Computed values

We ran DFT-LDA on Ru2Ni3Zn intermetallic (P4/mmm, no. 123) (remark: doubtful: it includes the strain energy of another functional's geometry) and found that its energy of formation is 0.02 eV/atom.